DFT results

Q: What does r2SCAN+rVV10//rev-vdW-DF2 give for the step NH3* + O* → NH2* + OH* on Mo(110) with a preadsorbed O coverage of 8.0 nm⁻² (cell cross-section 1.12 nm^2) (remark: not checked against measurements)?
A: The reaction energy relative to isolated adsorbed species, without coadsorbate interactions is 0.25 eV.

Task: estimate the optB88-vdW//rev-vdW-DF2 result for loss of the CH2C(CH)CH2 ligand from adsorbed Ru(CH2C(CH)CH2)(CO)3, giving Ru(CO)3* + CH2C(CH)CH2*, on Ru(0001) (remark: this method puts whole depositions too far uphill; a ligand is bound by another atom than usual).
Answer: reaction energy relative to isolated adsorbed species, without coadsorbate interactions -0.05 eV